We ran r2SCAN on Co₁₅Ge₄Si₂₆ [C2/m] and found that its shear modulus of elasticity is 73 GPa and its modulus of elasticity is 195 GPa.